First-principles data

Task: estimate the PBE0-D3(BJ)/SMD//B3LYP-D4 result for the aqueous cleavage of the Si-N bond of SiF3-NHSi(NH2)3 (a cluster model of silicon nitride) by F⁻ (3 further explicit waters, etchant at 1 mol/L, associative path) (remark: this method missed its lab check; ωB97M-V's Si-N barriers are far below those from measured etch rates).
Answer: Gibbs free energy barrier at 25 °C (largest rise from the reactants or any preceding minimum) 41.0 kJ mol⁻¹ and lg(k/s⁻¹) per bond from Eyring theory at 25 °C and c(etchant) = 1 mol/L 5.6

Task: estimate the r²SCAN result for an O atom (bonded to 2 In and 1 Zn; 3.22 Å from the defect) at an O vacancy (charge +2; the missing O was bonded to 2 Ga and 2 Zn; nearest metals Ga at 2.1 Å, Zn at 2.2 Å, Zn at 2.5 Å, Ga at 2.6 Å and Ga at 3.4 Å) in amorphous mixed oxide of indium, gallium and zinc in the atomic proportions 1:2:1 (remark: such values missed their lab check; a learned potential made the glass).
Answer: ¹⁷O QCC (C_Q) 5.11 MHz and quadrupole asymmetry parameter η 0.35

Q: What does r²SCAN+rVV10 give for the etch step *InF3 + *O + HF(g) + HF(g) → *InF3-F + *O-H + HF(g) (HF splitting its H-F bond over InF3 and O, with a second HF as the proton's relay) on fluorinated C-type In2O3(111), 10.1 F per nm² (at a site with one In that starts bonded to O at 2.09, O at 2.17, O at 2.29, F at 2.11, F at 2.16 and F at 2.24 Å, 1.78 nm² cell) (remark: a surface atom is also pulled from its site; the surface has many forms, and lower ones may exist)?
A: The d(In–F) of the new bond in the product is 1.98 angstrom and the d(O–H) of the new bond in the product is 1.00 angstrom.

Q: What does r²SCAN ΔSCF on r²SCAN+rVV10 geometries give for a C atom (in a molecule with no bond to the surface; bonded to H and 2 C; one of 5 alike) of intact adsorbed benzaldehyde on Ru(0001) fully covered with fcc-site H (adsorption density 0.99 nm⁻²) (remark: not checked against measurements)?
A: The initial-state part of the C 1s shift (relative to C bonded to H and 2 C in gaseous benzaldehyde, a mean over 5 such atoms, after adding the adsorbate-free surface's work function) is 0.25 eV.

Task: estimate the ωB97X-D3(BJ) result for the product complex (PC) for Ni(CH2CHCH2)2 + CH3SH → Ni(CH2CHCH2)(CH3S) + CH3CHCH2 (protolysis, gas phase) (multiplicity = 1).
Answer: H-C bond distance (bond that forms during the reaction) 1.10 angstrom and H-C Mayer bond order (bond formed by the reaction) 0.96

Q: What does r²SCAN give for near-interface regular Si–O bond, a-HfO2 on a-SiO2 (1.3 Å into the amorphous SiO2 from interface 1, total charge 0, reaction: among the atoms of Si-O + HCl, a step that breaks Cl-H and forms O-H and Si-Cl) (remark: one path at one site in one model; a more direct path may be much lower; more than one step, with one saddle converged; not checked against measurements)?
A: The activation energy of the forward reaction is 2.72 eV.

Task: estimate the B2GP-PLYP-D3(BJ)//ωB97X-D3(BJ) result for gaseous MoCl3(NCMe) (name: (acetonitrile)trichloromolybdenum) (remark: not checked against measurements; the ion may have a lower form).
Answer: adiabatic electron affinity (AEA) for forming the rearranged anion 2.57 eV

Q: What does HSE06 on r²SCAN geometries give for an In atom (bonded to 6 O; 3.92 Å from the defect) at interstitial H (charge -1; as a hydroxyl; nearest metals Ga at 2.3 Å, In at 2.6 Å, In at 2.7 Å, Ga at 2.7 Å and Ga at 2.7 Å) in amorphous In-Ga mixed oxide with a molar In-to-Ga ratio of 1:1 (remark: such values missed their lab check, which had only other elements; a learned potential made the glass; metals trap two of the electrons, and in HSE06 such forms are almost never as stable as charge +1; includes a lasting rearrangement of the glass)?
A: The C_Q(¹¹⁵In) is 134 MHz.